{"compound": "monoclinic hafnium oxide", "space_group": "P21/c", "system": "defect pair of niobium incorporated on the hafnium sublattice and tin incorporated on the hafnium sublattice (Nb_Hf–Sn_Hf), charge 0, spin 1/2, about C1 symmetry, nucleus: Nb with 7 O at 1.98 to 2.27 Å, part of the defect and with the most spin", "method": "PBEsol on HSE06 geometries", "remark": "transition-metal guests' couplings missed their lab check; the orbital term is left out, and may be large", "axial ⁹³Nb hyperfine coupling b (A∥ = a + 2b) [MHz]": 91.4}
{"compound": "splitting of the silicon–hydrogen bond of SiH(SiH3)(OH)–H (a cluster mimicking silicon) by the F⁻ anion in water", "system": "plus 3 explicit H2O, etchant conc. 1 M, proceeding associatively", "method": "DLPNO-CCSD(T)/CBS//B3LYP-D4 plus ωB97M-V/SMD solvation", "remark": "this method missed its lab check", "Gibbs energy of the reactant complex relative to the separated reactants (25 °C) [kJ/mol]": 24.1, "Gibbs energy of the intermediate relative to the separated reactants (adduct, 25 °C) [kJ/mol]": 37.8, "Gibbs energy of the second transition state relative to the separated reactants (Si-H breaks and 2 H transfers, 25 °C) [kJ/mol]": 93.5, "Gibbs energy of the product complex relative to the separated reactants (25 °C) [kJ/mol]": -45.1}
{"compound": "indium gallium oxide (amorphous, 1 In per 2 Ga)", "system": "In atom (bonded to 5 O; 2.89 Å from the defect) at interstitial H (charge -1; as a hydroxyl; nearest metals Ga at 2.4 Å, Ga at 2.5 Å, Ga at 2.8 Å, In at 2.9 Å and In at 3.2 Å)", "method": "HSE06 on r²SCAN geometries", "remark": "such values missed their lab check, which had only other elements; a learned potential made the glass; metals trap two of the electrons, and in HSE06 such forms are almost never as stable as charge +1; includes a lasting rearrangement of the glass", "quadrupole coupling C_Q of ¹¹⁵In [MHz]": 158}
{"compound": "HfSiO4", "space_group": "I41/amd", "system": "Ni on Hf's site, net spin 3 μB at charge +1 and 2 μB at charge 0", "method": "HSE06", "remark": "such values missed their lab check", "relaxation energy (charge +1, from the geometry of charge 0) [eV]": 0.90, "Huang Rhys factor (charge +1, from the geometry of charge 0)": 18, "effective phonon energy (charge +1, along the +1/0 configuration coordinate) [meV]": 40, "relaxation energy (charge 0, from the geometry of charge +1) [eV]": 0.94, "Huang Rhys factor (charge 0, from the geometry of charge +1)": 19, "effective phonon energy (charge 0, along the +1/0 configuration coordinate) [meV]": 40}
{"compound": "clean TiO2(110) (rutile)", "system": "ligand transfer O* + PCl3 → O-PCl2* + Cl*, which hands Cl to a top Ti atom (originally bonded to 5 O), 1.15 nm² surface cell", "method": "RPBE//r²SCAN+rVV10", "remark": "not checked against measurements; its electronic state is in doubt; other bonds change too; sensitive to the slab's thickness", "reaction energy (from the separated reactants to the product) [eV]": 0.70}
{"compound": "vapor-phase conversion of Hf(CH3)Cl3 and Al(CH3)3 into Hf(CH3)2Cl2 and Al(CH3)2Cl by exchange of ligands", "method": "ωB97X-D3(BJ)", "Hf-C distance (new bond in the first product) [Å]": 2.19, "Hf-C Mayer bond order (new bond in the first product)": 1.06, "Hirshfeld charge on the Hf in the first product [e]": 0.72, "Al-Cl distance (new bond in the second product) [Å]": 2.11, "Al-Cl Mayer bond order (new bond in the second product)": 1.14, "Hirshfeld charge on the Al in the second product [e]": 0.58}
{"compound": "titanium disilicide", "space_group": "Cmcm", "system": "zirconium incorporated on the silicon sublattice (Zr_Si), most favorable crystallographically distinct site, rich conditions limited only by the pure elements or spontaneous vacancies, no other intermetallics or compounds included", "method": "r2SCAN", "remark": "not checked against measurements", "solution energy (Ti-rich, Zr from bulk Zr) [eV]": 0.28, "solution energy (Si-rich, Zr from bulk Zr) [eV]": 0.98}
{"compound": "amorphous indium gallium zinc oxide with an atomic ratio of In:Ga:Zn = 1:2:1", "system": "In atom (neighbours O at 2.07, 2.14, 2.14, 2.17, 2.23 and 2.57 Å; nearest metal Ga at 2.94 Å; 5.16 Å from the defect) at an O vacancy holding one H (charge 0; as H on metal; the missing O was bonded to 1 In, 1 Ga and 1 Zn; nearest metals Ga at 1.8 Å, Zn at 2.2 Å, In at 2.5 Å, Zn at 3.2 Å and Ga at 3.2 Å)", "method": "HSE06 on r²SCAN geometries", "remark": "a learned potential made the glass; this form is never the stable one in HSE06", "net s spin on the atom (in its PAW sphere) [electrons]": 0.002, "net p spin on the atom (in its PAW sphere) [electrons]": 0.001, "net d spin on the atom (in its PAW sphere) [electrons]": 0.000}
{"compound": "monoclinic (P21/c) ZrO2 with Ca on 3.12% of the cation sites, compensating vacancies on 1.56% of the O sites and uncompensated vacancies on 3.12% of the O sites", "system": "stress-free, one quasi-random Zr31CaO61 cell", "method": "r²SCAN+rVV10", "mean bond length of Ca [Å]": 2.288, "mean bond length of Zr [Å]": 2.139}
{"compound": "clean Ti(0001)", "system": "ordered monolayer of the carboxylic acid C5H10O2 (R-COOH → RCOO* + ½ H2, R = butyl), 3.85 molecules/nm², 2 per cell", "method": "r²SCAN+rVV10 on rev-vdW-DF2 geometries", "remark": "this kind of calculation missed its lab check; r2SCAN+rVV10's magnetism here may be an artefact; such changes were mostly too negative; a carboxylate has bent over, and binds through its carbon too; without spin, though the layer may be magnetic", "change in work function on coating [eV]": -1.78}
{"compound": "indium zinc oxide (amorphous, 1 In per 2 Zn)", "system": "Zn atom (bonded to 4 O; 3.32 Å from the defect) at interstitial H (charge -1; as H on metal; nearest metals In at 1.9 Å, In at 2.0 Å, Zn at 2.8 Å, In at 2.9 Å and Zn at 3.1 Å)", "method": "r2SCAN", "remark": "such values missed their lab check; a learned potential made the glass; usually not the lowest form at this charge", "quadrupole coupling C_Q of ⁶⁷Zn [MHz]": -20.4, "field-gradient asymmetry η": 0.88}
{"compound": "zinc-blende ZnSe", "system": "native selenium interstitial (Se_i), total magnetization (μB): 1 for q = +1, 0 for q = 0", "method": "r2SCAN", "remark": "such values missed their lab check", "effective phonon energy (charge +1, along the +1/0 configuration coordinate) [meV]": 11, "relaxation energy (charge 0, from the geometry of charge +1) [eV]": 0.34, "Huang Rhys factor (charge 0, from the geometry of charge +1)": 23, "effective phonon energy (charge 0, along the +1/0 configuration coordinate) [meV]": 13, "emission width at 0 K (electron capture at charge +1) [eV]": 0.17}
{"compound": "molybdenum monocarbide", "space_group": "P-6m2", "system": "chromium incorporated on the molybdenum sublattice (Cr_Mo)", "method": "r2SCAN", "Bader charge of Cr [e]": 1.17, "magnetic moment of Cr [μB]": 0, "relaxation volume [Å³]": -3.7, "shortest Cr-C distance [Å]": 2.15, "shortest Cr-Mo distance [Å]": 2.79}
{"compound": "the aqueous equilibrium [Fe(H2O)6]³⁺ + C5H10NO2S⁻ ⇌ [Fe(C5H11NO2S)(OH)(H2O)4]²⁺ + H2O", "system": "ligand, in any protonation state: L-methioninate", "method": "r²SCAN-D4/SMD//B3LYP-D4 with no outer waters", "remark": "the same calculation in ωB97M-V/SMD missed its lab check; the method's mean absolute error on like measurements is 10.1 log units", "log10 of the binding constant at 25 °C": 26.0}
{"compound": "an N vacancy with added 2 H near the interface of Al2O3 on GaN(0001)", "system": "6.2 Å into the GaN from interface 2, the N face, (000-1), of GaN against Al2O3", "method": "HSE06", "remark": "one site in one model; not checked against measurements", "binding energy (positive if bound) relative to 2 separate atoms of interstitial H 5.1 Å into the GaN (Fermi level at mid-gap of GaN) [eV]": 1.27, "binding energy (positive if bound) relative to 2 separate atoms of interstitial H 5.1 Å into the GaN (Fermi level at the CBM of GaN) [eV]": 2.83}
{"compound": "amorphous SnO2", "system": "one Kr atom, at one cell's bottleneck, in a ring of 5 Sn and 5 O atoms, centred 1.64 Å from the nearest atom of the undisturbed glass, closest contact Kr to O 2.59 Å", "method": "PBE0-D3(BJ) on r²SCAN+rVV10 geometries", "remark": "not checked against measurements; a learned potential made the glass; bonds of the glass change", "barrier to permeation (highest point of the easiest path through the glass, relative to the free gas) [eV]": 4.48, "barrier to diffusion (highest point of the easiest path through the glass, relative to the lowest site) [eV]": 2.88}
{"compound": "W at the coincidence interface of Ir(111) with Si-terminated 3C-SiC(111)", "system": "one solute atom per 0.77 nm², matched at 4:3 surface cells, rotated by 30°, SiC strained by 1.9% and 1.9%", "method": "r2SCAN", "remark": "this method missed its lab check; an idealized interface, with no sites tried inside the SiC; the conductor would break within itself first", "Rice-Wang change in the work of separation per solute atom (negative if embrittling) (solute on the Ir fracture surface) [eV]": -0.32, "change in the work of separation per area (solute on the Ir fracture surface) [J/m²]": -0.07}
{"compound": "isolated Cr atom adsorbed at the B-type ledge of Au(111) (triangular microfacet geometry)", "method": "transition-state theory on r²SCAN+rVV10", "remark": "this method missed its lab check on barriers; the prefactor is assumed, and may be tenfold off; only a scale, as the barrier is under 3 kT", "rate per path of descending the step by exchange (250 °C) [s⁻¹]": 1.5e+11, "rate per path of descending the step by exchange (400 °C) [s⁻¹]": 2.7e+11}
{"compound": "4H-SiC(000-1), with one H on each top C atom, after adsorbing 6.1 H per nm²", "system": "0.98 nm² cell", "method": "r²SCAN+rVV10", "remark": "a rebuilt layer, which a real surface needn't reach; from a provisional projection; on the hexagonally stacked one of this polytype's two terraces", "mean ICOHP of the intact back bonds to Si before the modification (surface C bonded to 1 H of the added atoms) [eV]": -7.24, "mean ICOHP of the intact back bonds to Si after the modification (surface C bonded to 1 H of the added atoms) [eV]": -7.38}
{"compound": "alpha-quartz silica", "space_group": "P3221", "system": "defect pair of aluminum incorporated on the silicon sublattice and an interstitial hydrogen atom (Al_Si–H_i), most favourable atomic arrangement for each defect charge", "method": "HSEsol", "remark": "not checked against measurements", "relaxation volume (charge 0) [Å³]": 11.6, "slope of the formation energy with tensile biaxial strain in the (001) plane (charge 0) [meV/%]": -48, "slope of the formation energy with tensile strain under uniaxial stress along [100] (charge 0, minimum over orientations) [meV/%]": -39, "slope of the formation energy with tensile strain under uniaxial stress along [100] (charge 0, maximum over orientations) [meV/%]": -4}
{"compound": "initially bare tetragonal SrTiO3(001), TiO2-ended, after adsorbing 2.5 HF per nm²", "system": "reaction HF(g) → HF(surface, split or whole), 1.21 nm² cell", "method": "RPBE//r²SCAN+rVV10", "remark": "not checked against measurements; a rebuilt layer, which a real surface needn't reach", "mean reaction energy (from zero up to this coverage) [eV]": -1.52, "mean reaction energy (from 0.8 per nm² up to this coverage) [eV]": -1.47}
{"compound": "the reaction Rh(EtCp)(chd)* → Rh(cyclo[C(CHCH3)CHCHCHCH])(chd)* + H* on Rh(111)", "system": "chd: 1,3-cyclohexadiene", "method": "harmonic transition-state theory on rev-vdW-DF2", "remark": "this method missed its lab check on barriers; an adsorbate's ring lies on the surface, and has nearly left its metal", "log10 of the backward rate constant in s⁻¹ (300 °C, per site at unit coverages)": -7.4}
{"compound": "first saddle point for oxidation of the Si-Si bond of SiH(SiH3)2-SiH3, a cluster model of silicon, by the HO2⁻ anion in water", "system": "2 further explicit waters, etchant at 1 mol/L, multistep oxidation; at this point: Si-O forms", "method": "ωB97M-V/SMD//B3LYP-D4", "Si-Si Wiberg bond order (bond to the leaving group)": 0.98, "intrinsic atomic orbital charge on the central Si [e]": 0.01, "intrinsic atomic orbital charge on the leaving Si [e]": 0.46}
{"compound": "bare Ge(100), with buckled dimers (p(2×2))", "system": "C atom (in C2H5; bonded to 2 H and C, and to Ge of the surface) of reacted AlEt3 (split into C4H10Al (on Ge) and C2H5 (on Ge)), coverage 0.78 per nm²", "method": "r²SCAN on r²SCAN+rVV10 geometries", "remark": "other products may be lower", "Bader charge of C (ground state) [e]": -0.35, "Bader charge of C (with the core hole, counting its charge) [e]": -1.18, "adsorbate's gain of Bader electrons with the core hole (which overstates the charge transfer)": 0.45}
{"compound": "(110)-oriented InAs with a clean surface", "system": "etch step *InF + F2(g) → *InF-F + F (on 1 As), where F is shared with In (F2 splitting its F-F bond; once the site has reacted with 1 F2), 1.57 nm² surface cell", "method": "rev-vdW-DF2//r²SCAN+rVV10", "remark": "not checked against measurements; a barrierless path may exist; a higher saddle may lie on the way; a lower path may exist; the saddle covers only a later part of the step; the saddle covers only part of the step", "reverse barrier [eV]": 0.07}
{"compound": "monoclinic ZrO2", "space_group": "P21/c", "system": "C on O's site next to Nb on Zr's site, charge -2, spin 1/2, on the O site with 4 Zr at a mean 2.21 Å, about C1 symmetry, nucleus: Zr with 6 O at 2.08 to 2.30 Å and 1 C at 2.15 Å, 3.3 Å from the atom with the most spin", "method": "DD-PBE0 on HSE06 geometries", "remark": "hardly checked against measurements for such a metal; the isotropic part lacks core polarization", "axial ⁹¹Zr hyperfine coupling b (A∥ = a + 2b) [MHz]": 0.42}
{"compound": "H atom in an interstitial position near the boundary between orthorhombic Hf0.5Zr0.5O2(100) and amorphous Al2O3", "system": "site 6.5 Å deep in the orthorhombic Hf0.5Zr0.5O2 from interface 1, bound to 1 O (charge +1) or to 1 Hf + 1 Zr (charge -1)", "method": "HSE06", "remark": "one site in one model; its depth differs with its charge; this method missed its lab check; includes rebonding", "mass-weighted displacement ΔQ between the charge states (+1/-1) [amu^½ Å]": 9.0}
{"compound": "hexagonal La2O3", "space_group": "P-3m1", "system": "Sn on La's site, net spin 0 μB at charge +1 and 1 μB at charge 0, in a metastable form at charge 0", "method": "HSE06", "remark": "one charge is never the lowest (negative U); from an extrapolated curve; such values missed their lab check", "relaxation energy (charge 0, from the geometry of charge +1) [eV]": 2.06}
{"compound": "AlN(0001) after 2.0 HCl per nm² adsorb on a surface having three Al–OH and one Al–H2O per four top-layer Al atoms", "system": "1.00 nm² surface cell", "method": "r²SCAN+rVV10", "remark": "a rebuilt layer, which a real surface needn't reach; the polar slab has an unscreened field; the starting surface has a lower form", "highest occupied level of the slab's upper half (relative to vacuum) [eV]": -7.47, "lowest unoccupied level of the slab's upper half (relative to vacuum) [eV]": -2.89}
{"compound": "2H-WSe2 (space group P63/mmc) with F replacing 1% of the Se atoms (3.2×10²⁰ cm⁻³)", "system": "bulk layered host, neutral dopants in periodic supercell geometry, lattice held at undoped r2SCAN+rVV10 values, site sym. m, w/o SOC", "method": "LAK on r²SCAN+rVV10 geometries", "remark": "not checked against measurements; another form is close in energy, and other methods may prefer it", "energy of the conduction valley at 0.25 of the way from K to H relative to the band edge (undoped host) [eV]": 0.261, "change on doping in the energy of the conduction valley at 0.25 of the way from K to H relative to the band edge [eV]": -0.018, "depth of the valence valley at K below the valence band edge (undoped host) [eV]": 0.222, "change on doping in the depth of the valence valley at K below the valence band edge [eV]": 0.002}
{"compound": "polar orthorhombic (Pca21) HfO2 with Ca on 3.12% of the cation sites, compensating vacancies on 1.56% of the O sites and uncompensated vacancies on 3.12% of the O sites", "system": "stress-free, one quasi-random Hf31CaO61 cell, single domain, axis 1 the long one and 3 along the polarization as counted from fluorite", "method": "HSE06", "remark": "not checked against measurements", "elastic constant C44 [GPa]": 91, "elastic constant C55 [GPa]": 80, "elastic constant C66 [GPa]": 119}
{"compound": "magnesium aluminate spinel", "system": "interstitial zinc atom (Zn_i)", "method": "r2SCAN", "distance from the Zn atom to its nearest neighbour, O (charge 0) [Å]": 1.88, "distance from the Zn atom to its nearest neighbour, O (charge -2) [Å]": 2.02}